Formula  Symmetry  Method  Remark  Formation energy [eV/atom]  lab value
NiSnS2  P-3m1  PBEsol  -  -0.30  -
InGaAlAs3  P3m1  PBEsol  -  -0.28  -
Pt6GeSi2  P-6  LDA  doubtful: it includes the strain energy of another functional's geometry  -0.55  -
Hf2TiS3Se3  P3m1  PBE+D3(BJ)  -  -1.42  -
HfSn3S4O4  Cmmm  LDA  doubtful: it includes the strain energy of another functional's geometry  -1.35  -
ordered InSe0.75S0.25  Pm  LDA  -  -0.50  -
Al2SbCl  P-6m2  PET-OMAD-S (machine-learned potential)  doubtful: it includes the strain energy of another functional's geometry  -0.02  -
CoCu2Al3  Fmm2  LAK  doubtful: it includes the strain energy of another functional's geometry  0.03  -
ScAlO3 (scandium aluminate)  R3c  WC  doubtful: it includes the strain energy of another functional's geometry  -3.32  -
Ag4In  Ccce  PBE  -  0.07  -
TbMnSi  Pnma  PBE  -  -0.53  -
TiSiO4 (titanium orthosilicate)  P321  MACE-MPA-0 (machine-learned potential)  -  -3.05  -
YInOSe  R3m  MACE-MPA-0 (machine-learned potential)  -  -1.90  -
Cd2AsBr  P3m1  LDA  doubtful: it includes the strain energy of another functional's geometry  -0.33  -
TiSiC2  R3m  LDA  doubtful: it includes the strain energy of another functional's geometry  -0.08  -
CaZn3O4  C2/m  PBEsol  doubtful: it includes the strain energy of another functional's geometry  -1.88  -
Na3ScAs2  Cmmm  PW91  doubtful: it includes the strain energy of another functional's geometry  -0.47  -
LiNbO3  C2/m  r2SCAN  doubtful: it includes the strain energy of another functional's geometry  -2.64  LiNbO3 (R3c): formation enthalpy = -1338 kJ/mol, or -2.774 eV/atom
C2SiN4  I-42d  PET-MAD-S 1.6 (machine-learned potential)  -  0.19  -
RhCu3  Cmme  PBE  doubtful: it includes the strain energy of another functional's geometry  0.12  -
WMoSe2Te2  P-6m2  r²SCAN+D3(BJ)  -  -0.39  -
ordered PtS0.5Se1.5  P3m1  LDA  doubtful: it includes the strain energy of another functional's geometry  -0.39  -
SrCuOS  Cmcm  MACE-MPA-0 (machine-learned potential)  -  -1.41  -
InAlAsSb  R3m  PBE  -  -0.18  -